DFT results

* PdCuZnAl [P4mm], (110) surface, 6.4 Å film: r2SCAN+D3(BJ) γ_surf 1.7 J m⁻²
* CdIn4Sb4Se [Cm], neutral Sb-on-In antisite (Sb_In) (site 4 of 4), 30-atom simulation cell: hybrid DFT (HSE06) computed HOMO-LUMO gap 0.165 eV, net spin magnetic moment per cell 0.000 Bohr magnetons, maximum atom-resolved spin moment 0.000 Bohr magnetons
* Y6P3TeSe2 [P-1]: HISS DOS near EF (about ±0.4 eV) 0.272 states/eV per atom
* BeZnS2 [Pmn21]: hybrid DFT (HSE06) computed VBM–CBM gap 3.9 eV
* NaScBi2O6 [R3], neutral native O interstitial (O_i), 30-atom simulation cell: hybrid DFT (HSE06) maximum atomic displacement in the host lattice 0.359 angstrom
* Pb2SSe [I41/amd]: PET-MAD-S 1.6 (machine-learned potential) ΔHf -0.7 eV per atom
* WMo2AlN4 [P3m1]: MACE-MPA-0 (machine-learned potential) atomic volume 12 Å^3/atom
* CaMg2Cu2, thin film exposing the (010) face, thickness ≈ 9 Å, indices referred to the ordered cell, Hg substituted for the outermost Mg: HLE17 work function 3.5 eV
* In3GaSe2S2 [Pm], neutral Ga-on-In antisite (Ga_In) (next to 1 In, 1 S and 2 Se), 32 atoms per supercell, pure elements as reference: r2SCAN+rVV10 (remark: doubtful: it includes the strain energy of another functional's geometry) defect formation energy -0.1 eV
* ScNiSn [Pnma], (100) surface, 13.2 Å thin film: GAM work function 4.1 eV
* NiSbAs [Pmn21], (010) surface, 9.8 Å film: WC work function 4.5 eV
* WVS4 [Pmma], isolated sheet, 2-layer slab: r2SCAN+D3(BJ) cleavage energy 0.5 J m⁻²
* Na2CN2 [C2/m]: SevenNet-0 (machine-learned potential) (remark: doubtful) elastic constant C44 10.09 GPa, Voigt-Reuss-Hill Poisson ratio ν_VRH 0.300, longitudinal acoustic velocity (polycrystalline average) 5.747 km/s, polycrystalline shear wave velocity 3.074 km/s, Debye temperature ΘD from the average sound velocity 429.0 K
* LiZrRhPb [F-43m], neutral vacant Pb site (Va_Pb), 32 atoms per supercell, pure elements as reference: MACE-MPA-0 (machine-learned potential) defect formation energy 2.9 eV
* ZrTa2NbN4 [P-6m2], neutral vacant N site (Va_N) (next to 3 Nb and 3 Ta), 32-atom simulation cell: DFT (r2SCAN) mean outward displacement of first-shell atoms from the defect site -0.009 angstrom, maximum atomic displacement in the host lattice 0.042 angstrom
* MnGa2O4 [C2/m], (010) surface, 4.5 Å thin film: hybrid DFT (HSE06) (remark: not the ground state) γ_surf 1.3 J m⁻²